Computed values

At the DFT-r2SCAN level, a neutral vanadium-on-platinum antisite in orthorhombic V₂RhPt in Cmmm (32-atom simulation cell) shows an average outward relaxation of the first-neighbor shell around the defect of 0.007 Å and a maximum atomic displacement in the host lattice of 0.074 Å.

At the HSEsol level, Sc substituting for Zr in a sheet of ZrTiSe2Te2 (1 in 12) shows a largest local magnetic moment (spin contribution) of 0.137 Bohr magnetons.

At the DFT (LDA) level, tetragonal CsRbAu₂S₄ in P4/m shows a mean atomic volume of 25.5 A^3/atom.

According to HISS, tetragonal K₂MnCl₄Br₂ (101) in I4/mmm (11.3 Å slab) has an ionization potential (IP) of 7.71 eV.

According to DFT-PBEsol, the (110) surface of Cs2InCrI6 in Fm-3m (16.6 Å film) (remark: not the ground state) has an E_vac − E_CBM of 4.76 eV.

At the DFT-PBEsol level, trigonal Y₂ScN₃ (112̄0) in P3̄m1 (8.4 Å slab) shows a γ_surf of 2.48 J/m2.

At the PET-MAD-S 1.6 (machine-learned potential) level, ScHfP2 in R-3m shows a GH of 75.23 GPa, a Hill-averaged Young's modulus of 184.8 GPa, a C11 of 208.7 GPa, a C12 of 53.33 GPa, a C13 of 77.28 GPa and a C33 of 185.6 GPa.

At the BLYP+D3(BJ) level, In_Tl⁰ in monoclinic K₂TlInO₄ in P2/m (pure-element reservoirs, 32-atom supercell) (remark: doubtful: it includes the strain energy of another functional's geometry) shows an E_f of -2.40 eV.

According to DFT-r2SCAN, Va_Pt⁰ in orthorhombic SrPtO₃ in Cmcm (pure-element reservoirs, 30-atom supercell) (remark: doubtful) has an E_f of 4.42 eV.

As measured, undoped GeSe2 (amorphous) has an optical gap of 2.25 eV. At the GW (G0W0@PBEsol) level, Va_Se⁰ in tetragonal GeSe₂ in I4̄2d (30-atom simulation cell) shows a calculated largest Eg near the Fermi energy of 2.055 eV and a calculated highest occupied to lowest unoccupied eigenvalue gap of 2.055 eV.

At the DFT-r2SCAN level, tetragonal FePdNi (100) in I4mm (3.9 Å slab) (remark: doubtful: it includes the strain energy of another functional's geometry) shows a γ_surf of 2.06 J/m2.

According to BEEF-vdW, tetragonal LaZnPO in P4/nmm (remark: doubtful: it includes the strain energy of another functional's geometry) has a ΔEf of -1.93 eV per atom.

According to r²SCAN+D3(BJ), monoclinic In₂Ga₄Te₃Se₃ in Cm has an average layer spacing d_avg of 7.487 Å.

At the DFT (LDA) level, the (100) surface of Ca2Ni2Zn in Immm (8.2 Å film) (remark: doubtful: it includes the strain energy of another functional's geometry) shows a γ_surf of 1.16 J/m2.

At the HSE06+D3 level, rhombohedral MgI₂ in R3̄m shows an average electron effective mass of 0.56 m0.

At the TM level, monoclinic Pd₂AsSe (001) in P2₁/c (5.7 Å slab) (remark: doubtful: it includes the strain energy of another functional's geometry) shows a γ_surf of 0.92 J/m2.

At the HSE03 level, tetragonal Al₄SnSiSe₂ in I4̄ shows a mean atomic volume of 25.1 A^3/atom.

At the DFT-r2SCAN level, Ga_Au (4-fold site) in rhombohedral Ni₃Au₃Te₈ in R3̄m (1 out of 6) shows a DOS near EF (about ±0.4 eV) of 0.601 states/eV per atom.

At the DFT-HSE06 level, monoclinic K₂HgTe₂ (010) in C2/m (14.1 Å slab) shows an E_vac − E_CBM of 2.73 eV.

According to DFT-PBEsol, orthorhombic LaZn₂In (001) in Pmma (23.0 Å slab) has an E_vac − EF of 3.56 eV.

At the HISS level, monoclinic Ti₂TaMo₆ in C2/m shows a calculated VBM–CBM gap of 0.00 eV.

According to DFT-r2SCAN, As_O in 3R-CuAlO₂ (1 out of 14) has a total magnetization of the cell of 1 Bohr magnetons and a largest local magnetic moment (spin contribution) of 0.209 Bohr magnetons.

According to DFT (LDA), the (001) surface of Ir6CoGa5 in Immm (12.7 Å film) has a net magnetic moment μ of 0.17 μB/atom.

According to DFT-r2SCAN, tetragonal WMo₂Cr in P4mm has a DOS near EF (about ±0.4 eV) of 0.573 states/eV per atom.

At the DFT-r2SCAN level, Al_Sn in trigonal Pd₆Sn₂P in P31m (1 out of 12) shows a DOS near EF (about ±0.4 eV) of 0.239 states/eV per atom.

At the SCAN+rVV10 level, Cu_Mg in tetragonal MgCdZn₂Se₄ in I4̄2m (1 out of 5) (remark: doubtful: it includes the strain energy of another functional's geometry) shows a substitutional energy of 3.08 eV.

At the MACE-MPA-0 (machine-learned potential) level, Va_In⁰ (site 3 of 5) in trigonal In₅GaP₅As in P3m1 (pure-element reservoirs, 48-atom supercell) shows an E_f of 2.46 eV.

According to PET-MAD-S 1.6 (machine-learned potential), cubic BaIrGe in P2₁3 has an aggregate compressional wave velocity VP of 3.567 km/s, a transverse elastic wave velocity in the polycrystal of 1.646 km/s and a Debye temperature from elastic wave velocities of 187.2 K.

According to DFT-HSE06, trigonal Li₃LaAs₂ (101̄0) in P3̄m1 (11.2 Å slab) has an E_vac − E_CBM of 3.44 eV.

According to r²SCAN+rVV10, orthorhombic Ti₃Ga (100) in Pmmn (6.9 Å slab) has a DOS near EF (about ±0.2 eV) of 1.251 states/eV per atom.

According to DFT-PBEsol, monoclinic In₃Se₄ in C2/m has a min. optical phonon freq. at Γ (imag. as negative) of 50.09 cm-1.

According to DFT (LDA), orthorhombic MoAl₂ in Cmcm has a DOS near EF (about ±0.2 eV) of 0.305 states/eV per atom.